{"compound": "MgVO3", "space_group": "Cmcm, #63", "method": "PET-OMat corrected by r2SCAN, by classical dynamics at 300 K", "linear CTE at 300 K (MD, DFT-corrected potential) [×10⁻⁶ K⁻¹]": 4.8}